Computed values

crystal; symmetry; case; theory; mean C–In distance over 4 neighbors of the defect C atom in a 64-site cell with one k-point [Å]
cubic InP; F-43m, no. 216; substitutional Se on the P site neighboring substitutional C on the P site, charge state 0, Cs symmetry; PBEsol at r2SCAN's lattice; 2.222